GGA-PBEsol run on ordered Ba₀.₅Sr₀.₅HfO₃ (Pm, monoclinic) finished: atomic volume = 21 A^3/atom
MACE-MPA-0 (machine-learned potential) run on TiMnGaC (101̄0) (P6₃mc, hexagonal), 5.1 Å thick film finished: surface formation energy = 2.2 J m⁻²
HSE run on Ba2Zn2Al (C2/m), Mg substituting for Zn (9-fold site), 1 in 12 (remark: doubtful: it relaxed to a cell whose proportions differ from the given one's by over 8%) finished: DOS near E_F (about ±0.4 eV) = 0.697 states/eV per atom
MACE-MPA-0 (machine-learned potential) run on W₂Cu₅Pt₇Ni₂ (I4̄2m, tetragonal) finished: polycrystalline transverse sound velocity = 2.171 km/s, Θ_D (elastic) = 301.8 K
r²SCAN run on MgSc₂Co (110) (P4/mmm, tetragonal), 8.8 Å thick film (remark: doubtful: it includes the strain energy of another functional's geometry) finished: surface formation energy = 1.3 J m⁻²
r2SCAN+D3(BJ) run on ZrTi₂SnS₈ (P3m1, trigonal), neutral vacant titanium site (site 2 of 2), calculated in a cell of 36 atoms finished: mean radial displacement of the defect's first coordination shell (positive outward) = -0.130 Å
r²SCAN run on ordered Sc₀.₃₇₅In₀.₃₇₅Ga₀.₂₅N (C2/m, monoclinic) finished: calculated largest energy gap near the Fermi level = 1.835 eV, calculated occupied-unoccupied gap = 1.835 eV
r2SCAN+D3(BJ) run on Ca₃In₃Sn₂ (110) (Cmcm, orthorhombic), 8.7 Å thick film finished: workfunction = 3.9 eV
r²SCAN run on Cu₂AlBS₄ (I4̄, tetragonal), zinc at the aluminum position, 1/4 substitution (remark: doubtful: the moment doesn't fit the electron count, so bands are partly filled on this k-mesh) finished: calculated largest energy gap near the Fermi level = 2.176 eV, calculated occupied-unoccupied gap = 0.000 eV
r2SCAN+rVV10 run on ordered In₀.₅Ga₀.₅S (Cm, monoclinic), sheet, 3L (remark: doubtful) finished: CBM depth below vacuum = 3.6 eV
mBEEF run on SnF3 (Fm-3m), Pb substituting for Sn (site 2 of 2), 1 in 8 (remark: doubtful: it includes the strain energy of another functional's geometry) finished: substitution energy = -0.7 eV
GGA-PBEsol run on TiCu3Te3Se (R3m), P substituting for Te, 1 in 12 finished: DOS near E_F (about ±0.4 eV) = 0.625 states/eV per atom
r²SCAN run on CoNi₇ (P6̄m2, hexagonal), neutral interstitial boron, calculated in a cell of 24 atoms finished: DOS near E_F (about ±0.4 eV) = 1.230 states/eV per atom, spin polarization near E_F = -75.09 %, total spin moment m_s of the cell = 18.66 μ_B, maximum local spin moment = 2.050 μ_B
GGA-PBEsol run on BiO2 (C2/c), (001) surface, 14.6 Å film finished: surface formation energy = 1.1 J m⁻²
GGA-PBEsol run on Mg₁₅InCu₄Ga₄ (C2, monoclinic) finished: DOS near E_F (about ±0.4 eV) = 0.375 states/eV per atom
DFT-LDA run on Mg₈Pt₂Bi₃ (Cmmm, orthorhombic), neutral magnesium-on-platinum antisite, calculated in a cell of 26 atoms finished: DOS near E_F (about ±0.4 eV) = 0.350 states/eV per atom